DFT results

Ti2MoC2 (C2/m) | DFT-r2SCAN | V/N 11.8 Å³ per atom
YBi3Ru4O14 (R-3m) | DFT-r2SCAN | V/N 12.4 Å³ per atom
Hf3Si (P42/n) | r2SCAN+rVV10 | V/N 19.6 Å³ per atom
Sr3Ga2O6 (R-3) | DFT-HSE06 | V/N 16.2 Å³ per atom
Cu2InAlSeS3 (P1) | DFT-r2SCAN | V/N 20.5 Å³ per atom
LiPb31Se32 (Pm-3m), NSP calculation | r2SCAN+rVV10 | V/N 28.6 Å³ per atom
CaCdGa (C2/m) | r2SCAN+rVV10 | V/N 23.0 Å³ per atom
SrTi(BO3)2 (R-3) | DFT-r2SCAN | V/N 11.3 Å³ per atom